DFT results

single W adatom on Si(100)-(2×1), with one NH2 and one H on each dimer, and every NH2 on the same side of the row, allowing chemical reaction with the surface by r²SCAN+rVV10 (remark: this method missed its lab check; an atom lies within the surface; it reacts with the surface, and a lower structure may well be missing) → adatom adsorption energy vs. free atom, sign chosen so that positive means bound 4.42 eV
gaseous AlFBr, name: bromofluoroaluminium by CCSD(T)//ωB97X-D3(BJ) (remark: not checked against measurements) → IE_v 8.89 eV, vertical EA 1.87 eV, adiabatic electron affinity (EA_a) 2.31 eV, negative-ion vertical detachment energy 2.79 eV